Calculated properties

CdAsP (space group I2₁2₁2₁) | an optimally tuned hybrid (PBE-based) | tuned short-range Fock exchange fraction α: 23.2 %
Li₂KAs (space group Pmmn) | an optimally tuned hybrid (PBE-based) | tuned short-range Fock exchange fraction α: 34.9 % | spatial spread of the Wannier orbital on which the hybrid functional is tuned: 3.32 Å²
Y₂O₄ (space group C2/m) | an optimally tuned hybrid (PBE-based) | tuned short-range Fock exchange fraction α: 34.1 % | spatial spread of the Wannier orbital on which the hybrid functional is tuned: 1.91 Å²
ZrPbO₄ (space group I4₁/a) | an optimally tuned hybrid (PBE-based) | tuned short-range Fock exchange fraction α: 19.7 % | spatial spread of the Wannier orbital on which the hybrid functional is tuned: 1.49 Å²